Computed values

4H-silicon carbide (P63mc), arsenic–magnesium defect pair (As_Si–Mg_Si), 4H polytype, charge +1, spin 1, on the hexagonal site of Si and the quasi-cubic site of Si, about Cs symmetry, nucleus: Si with 4 C at 1.85 to 1.89 Å, 3.77 Å from the atom with the most spin, mean of 2 alike | r2SCAN on HSE06 geometries | Voronoi spin population of the atom 0.004 electrons
hafnon (hafnium orthosilicate), silicon–silicon defect pair (Si_Hf–Si_Hf), charge +3, spin 3/2, about C1 symmetry, nucleus: Si with 4 O at 1.60 to 1.70 Å, 1.7 Å from the atom with the most spin | PBEsol on HSE06 geometries | Voronoi spin population of the atom -0.008 electrons
ZrSiO4 (zirconium orthosilicate) (I41/amd), nitrogen dopant on an oxygen site, charge +2, spin 1/2, about C1 symmetry, nucleus: Si with 4 O at 1.60 to 1.78 Å, 2.58 Å from the atom with the most spin | PBEsol on HSE06 geometries (remark: a lower, rearranged state exists) | Voronoi spin population of the atom 0.012 electrons
C (carbon) (Fd-3m), substitutional gallium dopant, charge 0, spin 1/2, about C3v symmetry, nucleus: C with 4 C at 1.52 to 1.55 Å, 5.29 Å from the atom with the most spin, mean of 3 alike | r2SCAN on HSE06 geometries | Voronoi spin population of the atom 0.008 electrons
o-hafnia (Pca21), titanium dopant on a hafnium site, charge +1, spin 1/2, about C1 symmetry, nucleus: Ti with 7 O at 1.89 to 2.26 Å, part of the defect, 2.14 Å from the atom with the most spin | DD-PBE0 on HSE06 geometries (remark: a lower, rearranged state exists; the electron may be partly the host's own) | Voronoi spin population of the atom -0.037 electrons
HfZrO4 (HZO) (Pc), tungsten–vacancy defect pair (W_Hf–V_O), polar orthorhombic phase, Hf and Zr in alternate (001) planes, charge -1, spin 1/2, on the O site with 1 Hf and 2 Zr at a mean 2.11 Å, about C1 symmetry, nucleus: Zr with 6 O at 2.15 to 2.40 Å and 1 W at 2.81 Å, 2.81 Å from the atom with the most spin | HSE06 hybrid DFT (remark: this charge is never the stable one; the ground state is unsure) | Voronoi spin population of the atom -0.043 electrons | s contribution to the site's PAW-sphere spin magnetisation -0.006 electrons | p-projected spin magnetization within the atom's PAW sphere -0.001 electrons | Nd↑ − Nd↓ in the atom's PAW sphere -0.028 electrons
GaAs (gallium(III) arsenide), platinum dopant on a gallium site, charge 0, spin 3/2, about Td symmetry, nucleus: Pt with 4 As at 2.44 Å, part of the defect and with the most spin | PBEsol on HSE06 geometries (remark: the ground state is unsure) | Voronoi spin population of the atom 0.809 electrons
A-lanthana, fluorine–strontium defect pair (F_O–Sr_La), charge +1, spin 1/2, on the O site with 6 La at a mean 2.73 Å, about C1 symmetry, nucleus: La with 7 O at 2.31 to 2.83 Å, 2.83 Å from the atom with the most spin | DD-PBE0 on HSE06 geometries (remark: a lower, rearranged state exists) | Voronoi spin population of the atom -0.002 electrons
cassiterite (stannic oxide), chromium dopant on a tin site, charge -1, spin 3/2, about D2h symmetry, nucleus: Sn with 6 O at 2.03 to 2.09 Å, 3.68 Å from the atom with the most spin, mean of 4 alike | HSE06 hybrid DFT | Voronoi spin population of the atom 0.002 electrons | s contribution to the site's PAW-sphere spin magnetisation 0.001 electrons | p-projected spin magnetization within the atom's PAW sphere 0.001 electrons
Si (silicon), platinum–sodium defect pair (Pt_Si–Na_i), charge 0, spin 1/2, about C1 symmetry, nucleus: Si with 1 Pt at 2.32 Å and 3 Si at 2.33 to 2.38 Å, 2.32 Å from the atom with the most spin | HSE06 hybrid DFT (remark: the ground state is unsure) | Voronoi spin population of the atom 0.112 electrons | s contribution to the site's PAW-sphere spin magnetisation 0.007 electrons | p-projected spin magnetization within the atom's PAW sphere 0.035 electrons | Nd↑ − Nd↓ in the atom's PAW sphere 0.003 electrons
GaN (gallium(III) nitride), osmium dopant on a gallium site, charge +2, spin 1/2, about Cs symmetry, nucleus: Os with 4 N at 1.88 to 1.96 Å, part of the defect and with the most spin | DD-PBE0 on HSE06 geometries | Voronoi spin population of the atom 0.612 electrons
monoclinic ZrO2 (P21/c), Nb on Zr's site next to a vacancy of O, charge 0, spin 1/2, on the O site with 4 Zr at a mean 2.21 Å, about C1 symmetry, nucleus: Nb with 6 O at 2.04 to 2.26 Å, part of the defect and with the most spin | HSE06 hybrid DFT | Voronoi spin population of the atom 0.795 electrons | s contribution to the site's PAW-sphere spin magnetisation 0.007 electrons | p-projected spin magnetization within the atom's PAW sphere 0.008 electrons | Nd↑ − Nd↓ in the atom's PAW sphere 0.727 electrons
AlN (aluminum nitride), oxygen–zirconium defect pair (O_N–Zr_Al), charge -1, spin 1/2, about Cs symmetry, nucleus: Zr with 1 O at 2.11 Å and 4 N at 2.11 to 2.80 Å, part of the defect and with the most spin | PBEsol on HSE06 geometries | Voronoi spin population of the atom 0.455 electrons
InP (indium(III) phosphide), selenium–vacancy defect pair (Se_P–V_In), charge -1, spin 1/2, about Cs symmetry, nucleus: P with 3 In at 2.51 to 2.53 Å, 4.02 Å from the atom with the most spin, mean of 2 alike | r2SCAN on HSE06 geometries | Voronoi spin population of the atom 0.029 electrons
Ge (germanium), substitutional chromium dopant, at the measured lattice, charge -1, spin 3/2, about C3v symmetry, nucleus: Ge with 3 Ge at 2.42 to 2.46 Å and 1 Cr at 2.46 Å, 2.46 Å from the atom with the most spin, mean of 3 alike | PBEsol on HSE06 geometries (remark: may be spin-contaminated; sensitive to the k-mesh) | Voronoi spin population of the atom -0.055 electrons
alpha-quartz silicon dioxide (P3221), carbon–copper defect pair (C_O–Cu_i), charge +2, spin 1/2, about C1 symmetry, nucleus: Si with 3 O at 1.59 to 1.60 Å and 1 C at 1.85 Å, 1.85 Å from the atom with the most spin | r2SCAN on HSE06 geometries (remark: may be spin-contaminated) | Voronoi spin population of the atom 0.007 electrons
GaP (gallium(III) phosphide), nitrogen–vacancy defect pair (N_P–V_Ga), charge -2, spin 1/2, about C1 symmetry, nucleus: P with 3 Ga at 2.33 to 2.37 Å, 3.44 Å from the atom with the most spin | r2SCAN on HSE06 geometries | Voronoi spin population of the atom 0.268 electrons
beta-Si3N4 (P63/m), interstitial Ir, charge 0, spin 1/2, about C1 symmetry, nucleus: Ir with 3 N at 2.23 to 2.43 Å and 1 Si at 2.34 Å, part of the defect and with the most spin | DD-PBE0 on HSE06 geometries | Voronoi spin population of the atom 0.801 electrons
anatase TiO2 (I41/amd), vanadium (V, which isn't a vacancy) on Ti's site, charge -1, spin 1, about C2v symmetry, nucleus: Ti with 6 O at 1.88 to 1.99 Å, 3.75 Å from the atom with the most spin, mean of 2 alike | PBEsol on HSE06 geometries | Voronoi spin population of the atom 0.039 electrons
beta-Ga2O3 (C2/m), Ca on Ga's site next to a vacancy of O, charge +3, spin 1, on the Ga site with 4 O at a mean 1.84 Å and the O site with 3 Ga at a mean 1.91 Å, about C1 symmetry, nucleus: Ga with 6 O at 1.92 to 2.07 Å, 2.07 Å from the atom with the most spin, mean of 2 alike | HSE06 hybrid DFT | Voronoi spin population of the atom -0.006 electrons | s contribution to the site's PAW-sphere spin magnetisation -0.003 electrons | p-projected spin magnetization within the atom's PAW sphere -0.005 electrons
zinc blende boron nitride, hydrogen–hydrogen defect pair (H_i–H_i), charge +1, spin 1/2, about C3v symmetry, nucleus: N with 4 B at 1.51 to 1.57 Å, 3.07 Å from the atom with the most spin, mean of 3 alike | r2SCAN on HSE06 geometries (remark: this charge is never the stable one) | Voronoi spin population of the atom 0.014 electrons
rutile GeO2 (P42/mnm), Co on Ge's site, charge 0, spin 1/2, about D2h symmetry, nucleus: Co with 6 O at 1.87 Å, part of the defect and with the most spin | r2SCAN on HSE06 geometries | Voronoi spin population of the atom 0.801 electrons
cubic Y2O3 (Ia-3), Ca on Y's site next to Hf on Y's site, charge +1, spin 1/2, on the Y site with 6 O at a mean 2.28 Å and the Y site with 6 O at a mean 2.28 Å, about C1 symmetry, nucleus: Y with 6 O at 2.17 to 2.53 Å, 2.53 Å from the atom with the most spin | PBEsol on HSE06 geometries | Voronoi spin population of the atom -0.002 electrons